## CuBiBr2I2 in P2/m
PBE+D3(BJ) results
remark: doubtful
hole conductivity effective mass (directional harmonic mean): 1.077 m₀

## ScInAl2N4 in P1, P1 order with 67% unlike pairs
DFT-PBEsol results
hole conductivity effective mass (directional harmonic mean): 0.995 m₀

## greenockite (cadmium monosulfide), biaxially strained by +2.4% in the (11-20) plane
DFT (LDA) results
hole conductivity effective mass (directional harmonic mean): 0.285 m₀
E_strain: 7.348 meV atom⁻¹
mean in-plane stress (negative in compression): 2.204 GPa
lab value: unstrained CdS (wurtzite, P63mc): hole mass = 0.8 m_e

## Ba3Sn2 in P43212
DFT (r2SCAN) results
hole conductivity effective mass (directional harmonic mean): 0.858 m₀

## Gd2SSe2 in P-6m2
rSCAN results
hole conductivity effective mass (directional harmonic mean): 0.267 m₀
largest atomic spin magnetic moment: 6.790 Bohr magnetons

## WSeS (tungsten sulfide selenide) in P-6m2
DFT-PBE results
hole conductivity effective mass (directional harmonic mean): 0.778 m₀

## KLaZr2O6 in Pmm2
DFT (LDA) results
remark: doubtful
hole conductivity effective mass (directional harmonic mean): 1.985 m₀

## Mg2SSe in R-3m, +2.4% (11-20) biaxial strain, out-of-plane dimension fixed
PBEsol+D3(BJ) results
hole conductivity effective mass (directional harmonic mean): 0.388 m₀
E_strain: 11.41 meV atom⁻¹
mean in-plane stress (negative in compression): 3.926 GPa

## willemite-II Si3N4 in I-43d
GLLB-SC results
remark: doubtful
hole conductivity effective mass (directional harmonic mean): 1.712 m₀

## Sr2HfTiO6 in P4/mmm, at a pressure of 12 GPa
optB88-vdW results
remark: doubtful
hole conductivity effective mass (directional harmonic mean): 1.164 m₀

## CdMnCl4, sheet
DFT (r2SCAN) results
remark: doubtful
hole conductivity effective mass (directional harmonic mean): 1.400 m₀

## Al3As2Sb in Imm2, [100]–[001] shear strain: +2.25%
DFT (LDA) results
hole conductivity effective mass (directional harmonic mean): 0.195 m₀

## In2GeSiO7 in Cm, biaxially strained by +1% in the (010) plane
DFT-PBEsol results
remark: doubtful
hole conductivity effective mass (directional harmonic mean): 2.251 m₀

## Cd2SeTe in P-4m2
DFT-PBE results
hole conductivity effective mass (directional harmonic mean): 0.119 m₀

## HgSe (mercury(II) selenide) in P3221
DFT (LDA) results
hole conductivity effective mass (directional harmonic mean): 0.495 m₀
lab value: HgSe (zinc blende, F-43m): hole mass = 0.78 m_e (single value)

## GeSi5C6 in P3m1
GFN1-xTB (tight binding) results
hole conductivity effective mass (directional harmonic mean): 1.046 m₀

## SnGe3Se4 in Pm
rev-vdW-DF2 results
hole conductivity effective mass (directional harmonic mean): 0.354 m₀

## cubic HfO2 in Fm-3m
AM05 results
hole conductivity effective mass (directional harmonic mean): 0.708 m₀

## cubic lead hafnium oxide
DFT-PBE results
remark: doubtful
hole conductivity effective mass (directional harmonic mean): 1.637 m₀

## GeS (germanium(II) sulfide), 2D sheet, cell parameters taken from GeSe
DFT (LDA) results
remark: doubtful
hole conductivity effective mass (directional harmonic mean): 0.334 m₀

## TiGeN2O in Cc, [001]–[100] shear strain: +1.5%
GLLB-SC results
hole conductivity effective mass (directional harmonic mean): 2.551 m₀

## WMoS4 in P-6m2, [1-100]–[0001] shear strain: +3.6%
GFN1-xTB (tight binding) results
remark: doubtful: it relaxed to a cell whose proportions differ from the given one's by over 8%
hole conductivity effective mass (directional harmonic mean): 0.720 m₀
E_strain: 0.625 meV atom⁻¹
shear stress σs: 0.305 GPa

## GaAl2B3N6 in Amm2
DFT (LDA) results
hole conductivity effective mass (directional harmonic mean): 0.895 m₀

## InGa4N5 in R3m, biaxially strained by -3% in the (0001) plane
DFT (LDA) results
hole conductivity effective mass (directional harmonic mean): 0.478 m₀
mean in-plane stress (negative in compression): -13.38 GPa

## Sn2HfZrO6 in P4/mmm
LAK results
remark: doubtful
hole conductivity effective mass (directional harmonic mean): 0.436 m₀

## GaB2PAs2 in P3m1
DFT-PBEsol results
hole conductivity effective mass (directional harmonic mean): 0.247 m₀

## ScInO3 in R32
PW91 results
hole conductivity effective mass (directional harmonic mean): 1.426 m₀

## KScBr4 in Cmmm, [001]–[100] shear strain: +1.5%
DFT (LDA) results
hole conductivity effective mass (directional harmonic mean): 2.015 m₀
E_strain: 0.489 meV atom⁻¹
shear stress σs: 0.324 GPa

## RbSrLaTeO6 in F-43m, at 4.5 GPa
DFT-PBE results
remark: doubtful
hole conductivity effective mass (directional harmonic mean): 1.918 m₀

## Al5PAs4 in R3m, biaxially strained by -1% in the (0001) plane
revTPSS results
hole conductivity effective mass (directional harmonic mean): 0.297 m₀
E_strain: 2.406 meV atom⁻¹
mean in-plane stress (negative in compression): -1.713 GPa

## Mg4GeSiO8 in P3m1, -0.8% axial strain in the [0001] direction
WC results
hole conductivity effective mass (directional harmonic mean): 3.552 m₀

## cubic barium zirconium oxide in Pm-3m
DFT (r2SCAN) results
remark: doubtful
hole conductivity effective mass (directional harmonic mean): 1.221 m₀